Simulation summary

Q: What does a learned potential (on structures that it relaxed and DFT didn't) give for Ca2Ru3O8 in C2/m (ion: O, by: vacancy, directions: 1)?
A: The ML-potential V_O hopping barrier E$_{mig}$ for the easiest percolating pathway is 1.10 eV.

Task: estimate the HSE06 hybrid DFT result for BaPr$_{2}$ZnO$_{5}$ in I4/mcm (remark: 4f levels left out).
Answer: calculated minimum vertical gap between the valence and conduction bands 4.72 eV

Q: What does r2SCAN meta-GGA give for Th$_{4}$SbTe$_{3}$ in P4/mmm?
A: The rigidity modulus is 53 GPa and the Young's modulus E is 131 GPa.

Task: estimate the r²SCAN+rVV10 result for molybdenyl nitrate (MoO$_{2}$(NO$_{3}$)$_{2}$) in P2$_{1}$/c.
Answer: rigidity modulus 6 GPa and Young's modulus E 15 GPa

Task: estimate the RPBE result for the (112) face of CuSbAs$_{2}$ in I-42d (remark: relaxed again to a volume 12% larger than its try's).
Answer: E$_{ads}$(O) from RPBE 0.99 eV, RPBE adsorption energy of CO -0.46 eV and RPBE adsorption energy difference ΔE_O − ΔE_CO 1.45 eV

Q: What does HSE06 hybrid DFT give for maricite-type AgMgVO$_{4}$?
A: The calculated energy band gap is 3.82 eV.

Task: estimate the rev-vdW-DF2 result for In$_{3}$Te$_{4}$ in R-3m.
Answer: formation energy from the elements -0.28 eV per atom

Task: estimate the r2SCAN meta-GGA result for the (102) face of La$_{2}$MgRu$_{2}$ in P4/mbm (remark: perhaps lowered by a distortion).
Answer: γ$_{surf}$ 0.75 J/m²

Task: estimate the HSE06+D3 result for AgCuInGaTe$_{4}$ in I-4.
Answer: magnetic moment 0.00 μB/atom

Q: What does HSEsol give for Ge$_{38}$Sb$_{7}$AsI$_{8}$ in R3?
A: The magnetic moment is 0.00 μB/atom.

Task: estimate the r2SCAN meta-GGA result for the (20-21) face of WC-type ZrSe in P-6m2.
Answer: γ$_{surf}$ 1.53 J/m²

Task: estimate the r2SCAN meta-GGA result for NbW4 in R-3m.
Answer: bulk modulus K 289 GPa